DFT (r2SCAN) gives CaNi2Ga2 (I4/mmm) an E_form of -0.44 eV/atom. DFT (r2SCAN) gives Sc2Zr3In10Sn5 (F222) a cell volume per atom of 22.8 Å3/atom. DFT (r2SCAN) predicts that LaNi4Rh (Cmmm) has a maximum magnetic moment on an individual atom of 0.62 Bohr magnetons, a magnetisation μ_0M of 0.29 T, a magnitude of the spin polarisation of the Fermi-level density of states of 52 % and a magnetic energy difference ΔE = E_other − E_FM (lowest-energy other order) of 7 meV per magnetic atom. DFT (r2SCAN) gives Zr2BS MAX phase (10-10) a surface formation energy of 1.73 J/m^2. DFT (r2SCAN) gives Zr3Co4Al8 (Fm-3m) a D_calc of 5.51 g/cm³, an energy relative to competing phases of 7 meV atom⁻¹, an atomization energy per atom of 4.87 eV/atom and a density of states at the Fermi level of 0.36 per eV per atom. r2SCAN+rVV10 predicts that Th2SiC (R-3m) has a calculated band-gap energy of 0.00 eV. DFT (r2SCAN) predicts that Hf2N2Po (001) (Immm) has a surface formation energy of 0.42 J/m^2. DFT (PBEsol) gives LaCuO2 (P63/mmc) an E_form of -2.31 eV/atom. DFT (r2SCAN) gives La2ScZrSnSiN (C2/m) an E_form of -1.17 eV/atom. DFT (r2SCAN) gives a neutral Hf vacancy in KHfON (P4/nmm) a net moment change per monovacancy (ΔM_vac) of 2 Bohr magnetons. DFT (r2SCAN) gives claudetite II (arsenic trioxide) (P21/c) a modulus of elasticity in shear of 11 GPa and a Young's modulus of 27 GPa. Measurements on As2O3 (amorphous) find a shear modulus of 4.5 GPa and a Young's modulus of 11.9 GPa. DFT (r2SCAN) gives YSnI5 (010) (C2/m) a surface formation energy of 0.09 J/m^2.